First-principles data

## hydroxylated α-cristobalite SiO$_2$(101) (single silanols, 4.9 OH/nm²), reaction O-Sn(NMe2)3* + H2 → O-SnH(NMe2)2* + HNMe2 (co-reactant's ligand exchange; following O-H* + Sn(NMe2)4 → O-Sn(NMe2)3* + HNMe2; the grafted Sn is bonded to one O of the surface), 1.63 nm² cell
RPBE//r²SCAN+rVV10 results
remark: not checked against measurements
initial-state adsorption energy ΔE$_{ads}$ (negative if energetically favourable): 0.08 eV
energy of the separated products relative to the separated reactants: -0.49 eV
net energy change for adsorption plus surface reaction, starting from separated reactants and excluding product desorption: 0.02 eV
desorption energy of the gas-phase product: -0.50 eV

## F-Si(110) surface with each top Si atom singly terminated, etch step (*Si)(*SiF)2SiF + NH3(g) → (*Si)(*SiF)2Si(NH2) + HF(g) (NH3 replacing F), 1.25 nm² cell
rev-vdW-DF2//r²SCAN+rVV10 results
remark: not checked against measurements
binding energy of the reactant to the surface (negative if bound): -0.70 eV
energy of the separated products relative to the separated reactants: 0.43 eV
energy of reaction from infinitely separated reactants to surface-bound products prior to desorption: 0.11 eV
desorption energy of the gas-phase product: 0.32 eV